First-principles data

Task: estimate the HSE06 result for Tl_{In} in tetragonal Hf2Au2In [P42/mnm] (1 in every 8 substituted) (remark: doubtful: it includes the strain energy of another functional's geometry).
Answer: energy of substitution 0.70 eV

Task: estimate the r2SCAN result for the (10-10) surface of HfMo2N3 [P6322] (4.3 Å film).
Answer: nearest-neighbor distance averaged over all atoms 2.070 Å, z_max − z_min of the slab's atomic positions 2.865 Å and shortest interatomic contact 2.040 Å

Q: What does r2SCAN give for Hf2TaNbC4 [I4/mmm]?
A: The lattice constant a is 4.552 Å and the unit-cell edge length c is 9.087 Å.

Task: estimate the HSE06+D3(BJ) result for neutral V_{Se} (site 1 of 3) in monoclinic Ga8TeSe3S4 [Pm] (32-atom cell, chemical potentials of the pure elements) (remark: doubtful: it includes the strain energy of another functional's geometry).
Answer: defect formation enthalpy ΔH_f 3.54 eV

Task: estimate the N12 result for Bi_{Si} in tetragonal La2InSi2 [P4/mbm] (1 in every 12 substituted).
Answer: D(E) averaged from about 0.4 eV below to about 0.4 eV above E_F 0.527 states/eV per atom

Q: What does r2SCAN+rVV10 give for trigonal hafnium molybdate [P-3m1]?
A: The theoretical E_g^dir is 3.775 eV.

Task: estimate the PBEsol result for orthorhombic Mg5ZnGa6 [Immm].
Answer: D(E) averaged from about 0.4 eV below to about 0.4 eV above E_F 0.354 states/eV per atom, Hill shear modulus 22.02 GPa, Hill-averaged Young's modulus 58.13 GPa, Hill-averaged Poisson ratio 0.320, longitudinal sound speed in the polycrystalline material 4.221 km s⁻¹ and polycrystalline transverse sound velocity 2.173 km s⁻¹

Q: What does r2SCAN give for neutral V_{N} (next to 1 Al and 3 Ga) in trigonal ordered Al0.5Ga0.5N [P3m1] (32-atom simulation cell)?
A: The theoretical width of the largest electronic gap close to E_F is 2.098 eV and the theoretical E_gap (HOMO-LUMO) is 0.000 eV.

Q: What does HSE06 give for the (100) facet of tetragonal ordered Sr0.5Ca0.5Si2 [I-4m2] (10.8 Å slab) (remark: doubtful)?
A: The D(E) averaged from about 0.2 eV below to about 0.2 eV above E_F is 0.304 states/eV per atom.

Q: What does HSE06 give for neutral V_{Cu} (next to 3 Al, 1 Co, 3 Cu and 4 Hf) in trigonal Hf2CoCu3Al2 [P3m1] (32-atom cell, chemical potentials of the pure elements) (remark: doubtful: it includes the strain energy of another functional's geometry)?
A: The defect formation enthalpy ΔH_f is 1.45 eV.

Task: estimate the optPBE-vdW result for neutral Ar_{i} in monoclinic ZnSn4 [C2/c] (supercell of 30 atoms, under tin-rich conditions) (remark: doubtful: it includes the strain energy of another functional's geometry).
Answer: defect formation enthalpy ΔH_f 2.45 eV

Task: estimate the mBEEF result for Ge substituting for Si in BaSi2 [P4332] (1 in 32) (remark: doubtful: it includes the strain energy of another functional's geometry).
Answer: energy of substitution -0.17 eV

Q: What does PET-OMat-S (machine-learned potential) give for a neutral Ta vacancy in HfTaAl4 [F-43m] (24-atom cell, from the pure elements)?
A: The defect formation enthalpy ΔH_f is 2.29 eV.

Task: estimate the HSE06 result for orthorhombic La3Y2Au3 [Immm].
Answer: theoretical band gap E_g 0.00 eV

Q: What does MACE-MPA-0 (machine-learned potential) give for monoclinic Ti2NiP [P21/m]?
A: The bulk modulus is 155 GPa.

Q: What does PBEsol give for neutral H_{i} in monoclinic Co3Se4O10Cl2 [C2/m] (38-atom cell, chemical potentials of the pure elements)?
A: The defect formation enthalpy ΔH_f is 0.02 eV.

Q: What does r2SCAN+rVV10 give for neutral V_{Ni} (site 2 of 2) in tetragonal Ni3AgAl4 [P4/mmm] (32-atom simulation cell)?
A: The D(E) averaged from about 0.4 eV below to about 0.4 eV above E_F is 0.331 states/eV per atom.

Task: estimate the r2SCAN+rVV10 result for tetragonal TiVPt6 [P4/mmm].
Answer: D(E) averaged from about 0.4 eV below to about 0.4 eV above E_F 0.646 states/eV per atom, spin polarisation in the vicinity of the Fermi level 44.36 % and max. atomic spin moment m_s 1.807 μ_B

Task: estimate the rVV10 result for a neutral V interstitial in VAl2Cl8 [C2/c] (44-atom cell).
Answer: net spin magnetization integrated over the cell 11 μ_B and max. atomic spin moment m_s 2.552 μ_B

Q: What does r2SCAN give for neutral La_{Al} (4-fold site) in tetragonal La2Pt4Al3Sn [P-4m2] (30-atom simulation cell)?
A: The D(E) averaged from about 0.4 eV below to about 0.4 eV above E_F is 0.532 states/eV per atom.

Q: What does r2SCAN give for the (10-11) facet of trigonal Mn2ZnO6 [P-31m] (11.9 Å slab)?
A: The surface energy per unit area is 0.60 J/m^2.

Q: What does MACE-MPA-0 (machine-learned potential) give for Y3GaSe6 [Cmc21]?
A: The enthalpy of formation is -1.56 eV atom⁻¹.

Task: estimate the MACE-MPA-0 (machine-learned potential) result for W_{Ti} in tetragonal Zr2TiC3 [I4/mmm] (1 in every 5 substituted).
Answer: energy of substitution 1.09 eV

Task: estimate the PBEsol result for the (010) facet of monoclinic FeCoPt2 [Cm] (5.4 Å slab).
Answer: theoretical band gap E_g 0.00 eV